DFT (r2SCAN) run on hexagonal Nb2V3Ni (P63/mmc) finished: ω_p = 3.26 eV, root mean square (RMS) electron velocity on the Fermi surface = 2.24 ×10⁵ m/s, ρ·λ = 11.5 ×10⁻¹⁶ Ω m², smallest intraband plasma frequency = 3.06 eV, maximum plasma frequency = 3.64 eV, resistivity scaling figure of merit ρλ for the best axis = 9.64 ×10⁻¹⁶ Ω m²
DFT (r2SCAN) run on Ca3Ni6IrB2 (R-3m) finished: ω_p = 2.83 eV, root mean square (RMS) electron velocity on the Fermi surface = 2.70 ×10⁵ m/s, ρ·λ = 18.2 ×10⁻¹⁶ Ω m², smallest intraband plasma frequency = 2.59 eV, maximum plasma frequency = 3.25 eV, resistivity scaling figure of merit ρλ for the best axis = 14.6 ×10⁻¹⁶ Ω m²